First-principles data

r²SCAN run on Hf5N4 (space group I4/m), (100) facet, 10.6 Å thick film finished: surface energy = 2.27 J/m2
r²SCAN run on ordered MgS0.2Te0.8 (space group I-4m2), (100) facet, 4.5 Å thick film (remark: doubtful: the cells may differ in a second way, such as a distortion that only some of them made, so their differences needn't come from the stated change) finished: surface energy = 0.35 J/m2